Computed values

According to PW6B95-D3(BJ)//ωB97X-D3(BJ), the gas-phase insertion Sn(CH3)4 + SiCl2 → Sn(SiCl2CH3)(CH3)3 has a Δ$_{r}$H(298 K) of -192.3 kJ mol⁻¹.